{"formula": "Ru5Rh2Al7", "sg": "P2/m", "case": "Cu_{Rh}, 1 in every 4 substituted", "xc": "DFT-PBEsol", "density of states within about 0.4 eV of the Fermi level [states/eV per atom]": 0.563}
{"formula": "Cr3Si-type triniobium aluminide", "case": "Ru_{Nb}, 1 in every 24 substituted", "xc": "DFT (LDA)", "density of states within about 0.4 eV of the Fermi level [states/eV per atom]": 1.184}
{"formula": "cubic Pt3Al", "case": "In_{Pt}, 1 in every 24 substituted", "xc": "DFT-PBEsol", "density of states within about 0.4 eV of the Fermi level [states/eV per atom]": 0.489}
{"formula": "Ta6NbN7", "sg": "Pm", "xc": "HSEsol", "density of states within about 0.4 eV of the Fermi level [states/eV per atom]": 0.027}
{"formula": "Mg4IrPdIn2", "sg": "P-6m2", "xc": "vdW-DF-cx", "density of states within about 0.4 eV of the Fermi level [states/eV per atom]": 0.438}
{"formula": "Li2ReO3", "sg": "R-3c", "xc": "optB88-vdW", "density of states within about 0.4 eV of the Fermi level [states/eV per atom]": 0.496, "spin polarisation near the Fermi level [%]": -0.63, "largest spin moment on one atom [μB]": 0.524}
{"formula": "SrAuAg", "sg": "Pnma", "case": "Ca_{Sr}, 1 in every 8 substituted", "xc": "DFT-HSE06", "density of states within about 0.4 eV of the Fermi level [states/eV per atom]": 0.298}
{"formula": "ZrCu9In2", "sg": "R-3m", "case": "neutral Va_{Cu} (site 2 of 3), supercell size: 36 atoms", "xc": "DFT-HSE06", "density of states within about 0.4 eV of the Fermi level [states/eV per atom]": 0.374}
{"formula": "Mg3Ir2ZnSi2", "sg": "P3m1", "case": "neutral Va_{Ir} (site 2 of 2), supercell size: 32 atoms", "xc": "DFT-PBEsol", "remark": "doubtful", "density of states within about 0.4 eV of the Fermi level [states/eV per atom]": 0.192}
{"formula": "NbSn4S8Se2", "sg": "P-3m1", "xc": "rVV10", "density of states within about 0.4 eV of the Fermi level [states/eV per atom]": 0.223}
{"formula": "Ti2AlN", "sg": "P63/mmc", "case": "Si_{Al}, 25% Si substitution", "xc": "WC", "density of states within about 0.4 eV of the Fermi level [states/eV per atom]": 0.448}
{"formula": "Ni2Cu13", "sg": "P-1", "xc": "DFT-HSE06", "density of states within about 0.4 eV of the Fermi level [states/eV per atom]": 0.254}
{"formula": "TiSnPt2Se8", "sg": "P3m1", "case": "Al_{Sn}, 1 in every 4 substituted", "xc": "r2SCAN+SOC", "density of states within about 0.4 eV of the Fermi level [states/eV per atom]": 0.249}
{"formula": "TaWSe3Te", "sg": "Imm2", "case": "neutral Te_{Se} (site 2 of 3), supercell size: 24 atoms", "xc": "HSE03", "density of states within about 0.4 eV of the Fermi level [states/eV per atom]": 0.392}
{"formula": "Au2Ag", "sg": "I41/amd", "xc": "SOGGA", "density of states within about 0.4 eV of the Fermi level [states/eV per atom]": 0.317}
{"formula": "Co7Ge2Si2", "sg": "P3m1", "case": "neutral Va_{Co} (site 2 of 7), supercell size: 33 atoms", "xc": "DFT-PBEsol", "density of states within about 0.4 eV of the Fermi level [states/eV per atom]": 1.039, "spin polarisation near the Fermi level [%]": -33.68, "net spin moment of the cell [μB]": 12.89, "largest spin moment on one atom [μB]": 1.282}
{"formula": "La4GeAsS2", "sg": "P2/m", "case": "neutral As_{S} (site 1 of 2), supercell size: 32 atoms", "xc": "HISS", "density of states within about 0.4 eV of the Fermi level [states/eV per atom]": 0.187}
{"formula": "Ti3SiC", "sg": "Cmcm", "case": "Zr_{Ti} (14-fold site), 1 in every 18 substituted", "xc": "HISS", "density of states within about 0.4 eV of the Fermi level [states/eV per atom]": 0.420}
{"formula": "InAu3Sn3", "sg": "R-3", "xc": "DFT-r2SCAN", "density of states within about 0.4 eV of the Fermi level [states/eV per atom]": 0.402}
{"formula": "Y6SbP2Se3", "sg": "P-1", "xc": "DFT-HSE06", "density of states within about 0.4 eV of the Fermi level [states/eV per atom]": 0.270}
{"formula": "RuIr3", "sg": "P4/mmm", "xc": "AM05", "density of states within about 0.4 eV of the Fermi level [states/eV per atom]": 0.926}
{"formula": "La2Au3GaAl4", "sg": "P-4m2", "xc": "mBEEF", "density of states within about 0.4 eV of the Fermi level [states/eV per atom]": 0.411}
{"formula": "TaCuAl6", "sg": "P4/mmm", "case": "Zn substituting for Cu, 1 in 4", "xc": "DFT-r2SCAN", "density of states within about 0.4 eV of the Fermi level [states/eV per atom]": 0.477}
{"formula": "La4Ni3O8", "sg": "I4/mmm", "case": "Sb substituting for Ni (site 2 of 2), 1 in 6", "xc": "SCAN+rVV10", "density of states within about 0.4 eV of the Fermi level [states/eV per atom]": 0.117, "spin polarisation near the Fermi level [%]": -1.12, "net spin moment of the cell [μB]": 4.119, "largest spin moment on one atom [μB]": 1.213}